{"formula": "monoclinic HfO2", "sg": "P21/c", "case": "Al on Hf's site next to Nb on Hf's site, charge -1, spin 1/2, about C1 symmetry, nucleus: O with 1 Nb at 2.02 Å and 2 Hf at 2.08 to 2.12 Å, 2.02 Å from the atom with the most spin", "xc": "r2SCAN on HSE06 geometries", "remark": "in a test radical the isotropic part was over 25% off the all-electron value", "¹⁷O isotropic hyperfine coupling constant [MHz]": 0.15, "anisotropic ¹⁷O hyperfine coupling constant b (A∥ = a + 2b) [MHz]": -3.50}
{"formula": "alpha-alumina", "sg": "R-3c, #167", "case": "Ta_Al defect, charge +1, spin 1/2, about C1 symmetry, nucleus: O with 3 Al at 1.84 to 2.01 Å and 1 Ta at 1.99 Å, 1.99 Å from the atom with the most spin", "xc": "r2SCAN on HSE06 geometries", "remark": "in a test radical the isotropic part was over 25% off the all-electron value", "¹⁷O isotropic hyperfine coupling constant [MHz]": -7.02, "anisotropic ¹⁷O hyperfine coupling constant b (A∥ = a + 2b) [MHz]": -7.93}
{"formula": "monoclinic zirconia", "case": "Nb_Zr defect, charge 0, spin 1/2, about C1 symmetry, nucleus: O with 2 Zr at 2.07 to 2.08 Å and 1 Nb at 2.08 Å, 2.08 Å from the atom with the most spin", "xc": "PBEsol on HSE06 geometries", "¹⁷O isotropic hyperfine coupling constant [MHz]": 2.25, "anisotropic ¹⁷O hyperfine coupling constant b (A∥ = a + 2b) [MHz]": -1.62, "net unpaired spin inside the atomic Voronoi polyhedron [electrons]": 0.014}